First-principles data

Ga4Se3S (Cm) was studied in r2SCAN+D3(BJ), where its arithmetic mean of the Voigt and Reuss shear moduli equals 20.34 GPa, its VRH Young's modulus equals 50.32 GPa and its VRH Poisson's ratio equals 0.237.
Within Stillinger-Weber (force field), Cd5S2Se2Te (Imm2) is found to have an arithmetic mean of the Voigt and Reuss shear moduli of 31.28 GPa, a VRH Young's modulus of 78.57 GPa, a VRH Poisson's ratio of 0.256, an isotropic aggregate V_P of 4.172 km s⁻¹, a shear sound speed (polycrystalline) of 2.389 km s⁻¹ and an elastic Debye temperature θ_D of 261.4 K.
Within MACE-MPA-0+D3(BJ) (machine-learned potential), W3MoS4Te2Se2 (Pm) is found to have an arithmetic mean of the Voigt and Reuss shear moduli of 36.84 GPa, a VRH Young's modulus of 91.29 GPa, a Γ-point frequency of the computational cell's topmost phonon branch of 392.5 cm⁻¹ and a VRH Poisson's ratio of 0.239.
Within PBEsol, ScInN2 (P3m1) is found to have an arithmetic mean of the Voigt and Reuss shear moduli of 46.77 GPa, a VRH Young's modulus of 126.2 GPa, a C11 of 224.6 GPa, a C12 of 124.2 GPa and a C13 of 106.8 GPa.
Within MACE-MPA-0 (machine-learned potential), Pd5PtGa2 (I4/mmm) is found to have an arithmetic mean of the Voigt and Reuss shear moduli of 49.64 GPa, a VRH Young's modulus of 133.7 GPa, a Γ-point frequency of the computational cell's topmost phonon branch of 224.8 cm⁻¹, a VRH Poisson's ratio of 0.347, an isotropic aggregate V_P of 4.246 km s⁻¹ and a shear sound speed (polycrystalline) of 2.056 km s⁻¹.
Within PET-MAD-S 1.6 (machine-learned potential), Sn4Si3Ge5 (Cm) is found to have an arithmetic mean of the Voigt and Reuss shear moduli of 31.53 GPa, a VRH Young's modulus of 80.07 GPa, a Γ-point frequency of the computational cell's topmost phonon branch of 377.7 cm⁻¹, an E_mix (ref. SnSi2 and SnGe2, both Cm) of 1.301 meV atom⁻¹, a VRH Poisson's ratio of 0.270 and an empirical-model Hv of 4.761 GPa.
In2Ga4As3P3 (Cm) was studied in SevenNet-l3i5 (machine-learned potential), where its arithmetic mean of the Voigt and Reuss shear moduli equals 33.66 GPa, its VRH Young's modulus equals 85.00 GPa, its Γ-point frequency of the computational cell's topmost phonon branch equals 333.2 cm⁻¹, its E_mix (ref. InGa2P3 and InGa2As3, both Cm) equals -1.407 meV atom⁻¹, its VRH Poisson's ratio equals 0.263 and its empirical-model Hv equals 5.083 GPa.
KYAl8 (C2/m) was studied in PET-OMat-S (machine-learned potential), where its arithmetic mean of the Voigt and Reuss shear moduli equals 23.02 GPa and its VRH Young's modulus equals 60.77 GPa.
SnGe2SeTe2 (P3m1) was studied in PBE, where its arithmetic mean of the Voigt and Reuss shear moduli equals 22.24 GPa, its VRH Young's modulus equals 54.45 GPa, its C11 equals 82.28 GPa, its C12 equals 19.29 GPa and its C13 equals 19.71 GPa.
Within PET-OMat-S+D3(BJ) (machine-learned potential), In2GaB3N3P3 (P31m) is found to have an arithmetic mean of the Voigt and Reuss shear moduli of 85.71 GPa, a VRH Young's modulus of 213.5 GPa, a C11 of 268.4 GPa, a C12 of 71.34 GPa, a C13 of 53.17 GPa and a C33 of 374.8 GPa.
AlGa7P7Sb (Cm) was studied in SevenNet-0 (machine-learned potential), where its arithmetic mean of the Voigt and Reuss shear moduli equals 29.27 GPa, its VRH Young's modulus equals 77.13 GPa, its Γ-point frequency of the computational cell's topmost phonon branch equals 396.3 cm⁻¹, its E_mix (ref. Ga8P7Sb and Al8P7Sb, both Cm) equals 2.440 meV atom⁻¹, its VRH Poisson's ratio equals 0.318 and its empirical-model Hv equals 4.419 GPa.
Within SevenNet-l3i5+D3(BJ) (machine-learned potential), Mg3Zn2CdS3Se3 (P31m) is found to have an arithmetic mean of the Voigt and Reuss shear moduli of 16.31 GPa, a VRH Young's modulus of 44.72 GPa, a Γ-point frequency of the computational cell's topmost phonon branch of 343.1 cm⁻¹, an E_mix (ref. MgCdSSe and MgZnSSe, both P3m1) of -4.045 meV atom⁻¹, a VRH Poisson's ratio of 0.371 and an isotropic aggregate V_P of 4.562 km s⁻¹.